Calculations on Ti6Sn2O (space group P-3m1) with SOGGA (remark: doubtful: it includes the strain energy of another functional's geometry) yield a formation energy of -0.98 eV/atom.
Calculations on TaNb5 (space group #216) with r²SCAN+SOC yield a formation energy of 0.13 eV/atom.
With LDA, we obtain for Sc5Ru4In (space group #123) (remark: doubtful: it includes the strain energy of another functional's geometry) a formation energy of -0.58 eV/atom.
With revTPSS, we obtain for TaNb2MoAs8 (space group Pm) (remark: doubtful: it includes the strain energy of another functional's geometry) a formation energy of -0.51 eV/atom.
With SevenNet-l3i5 (machine-learned potential), we obtain for ordered Hf2.5Zr0.5Co (space group #8) a formation energy of -0.27 eV/atom.
Calculations on Ta2Nb2CN3 (space group #8) with WC (remark: doubtful: it includes the strain energy of another functional's geometry) yield a formation energy of -1.13 eV/atom.
With HSE06, we obtain for beta-Co2P2O7 (remark: doubtful: it includes the strain energy of another functional's geometry) a formation energy of -2.19 eV/atom.
With r²SCAN, we obtain for Hf4CrN4 (space group #87) (remark: doubtful) a formation energy of -1.49 eV/atom.
With r²SCAN+D3(BJ), we obtain for Hf5S5Se3Te2 (space group #8) a formation energy of -1.60 eV/atom.
Calculations on Ru3OsP2O10 (space group #12) with MACE-MPA-0 (machine-learned potential) yield a formation energy of -1.26 eV/atom.
Calculations on Sc3RuPt2 (space group #123) with r²SCAN yield a formation energy of -1.15 eV/atom.
With mBEEF, we obtain for CdIn4P4Se (space group #160) (remark: doubtful: it includes the strain energy of another functional's geometry) a formation energy of -0.37 eV/atom.
With PET-MAD-S 1.6 (machine-learned potential), we obtain for Ca2Ag3Au5P4 (space group Pm) a formation energy of -0.37 eV/atom.
Calculations on Mg2Zn6SeS3Te4 (space group #42) with SevenNet-l3i5 (machine-learned potential) yield a formation energy of -0.71 eV/atom.
Calculations on NiSn4 (space group #125) with MACE-MPA-0 (machine-learned potential) yield a formation energy of -0.10 eV/atom.
Calculations on CaMgSe2 (space group #38) with MS1 yield a formation energy of -1.64 eV/atom.
Calculations on Mg2Cd4Te3Se3 (space group #1) with r²SCAN yield a formation energy of -0.85 eV/atom.
Calculations on Y2Pd6Sb3 (space group #189) with TM (remark: doubtful: it includes the strain energy of another functional's geometry) yield a formation energy of -0.68 eV/atom.
Calculations on KZnSb (space group P63/mmc) with GAM (remark: doubtful: it includes the strain energy of another functional's geometry) yield a formation energy of -0.22 eV/atom.
With r²SCAN+rVV10, we obtain for Ti2Ni2InSb (space group I-42d) (remark: doubtful: it includes the strain energy of another functional's geometry) a formation energy of -0.56 eV/atom.
Calculations on TaRhNiCu (space group #119) with PBEsol yield a formation energy of -0.36 eV/atom.
With HSE06, we obtain for Cs3TaO4 (space group #121) a formation energy of -2.23 eV/atom.
Calculations on Pd2TeSeO6 (space group #8) with r²SCAN+rVV10 yield a formation energy of -0.75 eV/atom.
With LDA, we obtain for TaMo3Se6Te2 (space group #8) (remark: doubtful: it includes the strain energy of another functional's geometry) a formation energy of -0.61 eV/atom.